r2SCAN gives MnBe3 in No. 123 a compression modulus of 123 GPa.
r2SCAN gives Mn2Ir4GaGe in No. 166 a compression modulus of 243 GPa.
r2SCAN predicts that Al5O6(BO3) in No. 36 has a compression modulus of 174 GPa. In the lab, Al5O6(BO3) (Cmc21) shows a bulk modulus of 148 GPa (ceramic, 99% dense).
r2SCAN+rVV10 gives ScInTe3 in No. 160 a compression modulus of 30 GPa.
r2SCAN gives AgCuZnGeTe4 in I-4 a compression modulus of 50 GPa.
r2SCAN gives CdSnGeAsP in No. 1 a compression modulus of 58 GPa.
r2SCAN gives YHf2N in No. 65 a compression modulus of 114 GPa.
r2SCAN predicts that Li2Nd3In4 in Amm2 has a compression modulus of 49 GPa.
r2SCAN gives wurtzite GaN in No. 186 a compression modulus of 197 GPa. As measured, it has a bulk modulus of 180 GPa.
r2SCAN predicts that Y3InO6 in No. 206 has a compression modulus of 151 GPa.
r2SCAN predicts that ZnBeO2 in No. 122 has a compression modulus of 183 GPa.
r2SCAN gives Heusler Co2FeIn in No. 225 a compression modulus of 164 GPa.